compound	system	theory	remark	result
a Ga vacancy near the interface of Al2SiO5 on GaN(0001)	6.1 Å into the GaN from interface 1, the Ga face, (0001), of GaN against Al2SiO5, at a site bonded to 4 N	HISS	one site in one model; the defect moves or rebonds away from this site; not converged with the cell's size; a broken-symmetry spin state; the same calculation in HSE06 missed its lab check	effective correlation energy U_eff at charge state +2 0.40 eV
Ca-Hf co-doped wurtzite AlN with 8.33% Ca and 8.33% Hf on the cation sites	(0001)-oriented film at -1% biaxial strain, single Al40Ca4Hf4N48 special quasirandom structure	r2SCAN+rVV10	-	d_mean(Hf), bond length 2.043 Å